Simulation summary

RbKO (space group P4/nmm) by DFT-PBEsol => unit-cell parameter a 4.612 Å, lattice parameter c 6.643 Å, density 3.304 g/cm^3, mean NN distance 2.556 Å
Al₃BN₄ (space group P4̄3m, #215) by PBE0 => calculated minimum direct band gap 5.316 eV
Ba₂O₆RuTi (space group P4/mmm, #123) by WC => magnetization M 0.08 μB per atom
Si₂TiV (space group R3̄m, #166) by DFT-PBEsol => density 4.290 g/cm^3, mean NN distance 2.447 Å, unit-cell parameter a 3.447 Å, lattice parameter c 17.49 Å, mean distance d_avg of the 6 nearest atoms from the V site 2.426 Å